Computed values

PBEsol predicts that Ru₄₈W₁₂C₄₀ in the amorphous state (liquid-quenched) (remark: some light atoms bonded to each other; a learned potential made the glass) has a typical nearest-neighbour W–W separation of 2.96 Å, a typical nearest-neighbor distance d_NN from W sites to C atoms of 2.07 Å, a typical nearest-neighbor distance d_NN from W sites to Ru atoms of 2.64 Å, a typical nearest-neighbour C–C separation of 2.76 Å, a typical nearest-neighbor distance d_NN from C sites to Ru atoms of 2.01 Å and a typical nearest-neighbour Ru–Ru separation of 2.64 Å.